{"formula": "α-cristobalite SiO2(101) with a single-silanol density of 4.9 nm⁻²", "case": "band of the O-H stretch of OH bonded to Si (one mode per cell) at the reacting site after the step O-H* + SiMe3(OEt) → O-SiMe2(OEt)* + CH4, 1.6 nm² cell", "xc": "PBEsol", "remark": "not checked against measurements; the product may have lower forms", "infrared intensity (per cell, field normal to the surface) [km/mol]": 0.5}
{"formula": "Si(100)-(2×1), with one H on each dimer atom", "case": "band of the twist of CH2 bonded to C and N (mixed with the rock of CH3 bonded to C; wag of CH2 bonded to C and N; 6 modes per cell) at the reacting site after the step Si-H* + Hf(NEt2)4 → Si-Hf(NEt2)3* + HNEt2, 1.2 nm² cell", "xc": "r2SCAN+rVV10", "remark": "not checked against measurements; the product may have lower forms", "infrared intensity (per cell, field normal to the surface) [km/mol]": 12}
{"formula": "β-Si3N4(0001) functionalized with NH2 at 6.0/nm² and NH at 6.0/nm²", "case": "band of the rock of CH3 bonded to N (mixed with the antisymmetric deformation of CH3 bonded to N; the highest in wavenumber of 3 such; 2 modes per cell) at the reacting site before the step N-Hf(NH2)(NMe2)2* + NH3 → N-Hf(NH2)2(NMe2)* + HNMe2 (earlier: Hf(NMe2)4 binds at N-H and loses NMe2 as HNMe2, then NH3 replaces the grafted group's NMe2 with NH2, releasing HNMe2), 1.5 nm² cell", "xc": "rev-vdW-DF2", "remark": "not checked against measurements", "infrared intensity (per cell, field normal to the surface) [km/mol]": 18}
{"formula": "amorphous InGaZnO4 surface with 6.9 OH groups per nm²", "case": "band of the bend of OH bonded to Hf and In (the higher in wavenumber of 2 such; one mode per cell) at the reacting site before the step O-H* + O-HfCl3* → (O)2HfCl2* + HCl (earlier: HfCl4 binds at O-H and loses Cl as HCl), 1.2 nm² cell", "xc": "PBEsol", "remark": "not checked against measurements; one small patch, and a learned potential made the glass", "infrared intensity (per cell, field normal to the surface) [km/mol]": 13}